Q: What does r2SCAN+rVV10 give for one HF molecule in OSG network (SiCOH) of composition Si27C18O45H54 with 1.5 silicon atoms per CH3 group (static structure, most stable location in one simulation box, center-to-nearest-atom distance in undisturbed glass: 2.12 Å, shortest contact: H···O 1.59 Å) (remark: the glass is a bond-switching model)?
A: The net molecular charge (Bader) is -0.05 e, the molecular bond length is 0.962 Å, the displacement of the most displaced atom of the amorphous host is 0.86 Å and the glass strain energy is 0.08 eV.

Task: estimate the r2SCAN+rVV10 result for one CH4 molecule in SiO2 glass (at the top of the barrier for crossing a ring of 7 Si and 7 O at one periodic cell's bottleneck, centred 2.26 Å from the nearest atom of the undisturbed structure, closest gas–glass contact H–O 2.13 Å) (remark: a learned potential made the glass).
Answer: net molecular charge (Bader) 0.00 e, maximum intramolecular bond distance 1.087 Å, displacement of the most displaced atom of the amorphous host 0.41 Å and glass strain energy 0.56 eV

Q: What does r2SCAN+rVV10 give for one HF molecule in amorphous carbon-doped silicon oxide (SiCOH) with a methyl/Si molar ratio of one third (represented by Si30C10O55H30) (at one cell's bottleneck, in a ring of 10 Si and 10 O atoms, centred 2.62 Å from the nearest atom of the undisturbed glass, closest contact H to H 2.14 Å, at the transition state) (remark: the glass is a bond-switching model)?
A: The net molecular charge (Bader) is -0.02 e, the molecular bond length is 0.934 Å, the displacement of the most displaced atom of the amorphous host is 0.17 Å and the glass strain energy is 0.04 eV.

Task: estimate the r2SCAN+rVV10 result for one Cl2 molecule in phosphosilicate glass (PSG) with P:Si = 1:8 (Si32P4O74 model) (at the top of the barrier for crossing a ring of 9 Si and 9 O at one periodic cell's bottleneck, centred 1.74 Å from the nearest atom of the undisturbed structure, closest gas–glass contact Cl–O 2.64 Å) (remark: the glass is a bond-switching model).
Answer: net molecular charge (Bader) 0.00 e, molecular bond length 1.994 Å, displacement of the most displaced atom of the amorphous host 1.01 Å and glass strain energy 1.17 eV